## ordered Hf0.5Zr0.5O2 (Pc, monoclinic), O vacancy neighboring La incorporated on the Hf sublattice (V_O–La_Hf), polar orthorhombic phase, Hf and Zr in alternate (001) planes, charge -2, spin 1/2, on the O site with 2 Hf and 1 Zr at a mean 2.11 Å, about C1 symmetry, nucleus: Zr with 6 O at 2.05 to 2.38 Å, 5.06 Å from the atom with the most spin
PBEsol on HSE06 geometries results
remark: hardly checked against measurements for such a metal; much of the isotropic part may be the PAW potential's error; the isotropic part is numerically unsure by about 3 MHz; the orbital term is left out, and may be large; the isotropic part lacks core polarization
isotropic ⁹¹Zr HFCC: 4.71 MHz

## monoclinic zirconia (P2_1/c, monoclinic), Sc incorporated on the Zr sublattice neighboring C incorporated on the O sublattice (Sc_Zr–C_O), charge +1, spin 1, on the O site with 3 Zr at a mean 2.09 Å, about C1 symmetry, nucleus: Zr with 6 O at 2.04 to 2.33 Å and 1 C at 2.46 Å, 2.46 Å from the atom with the most spin
PBEsol on HSE06 geometries results
remark: the isotropic part is numerically unsure by about 3 MHz; the isotropic part lacks core polarization
isotropic ⁹¹Zr HFCC: -26.2 MHz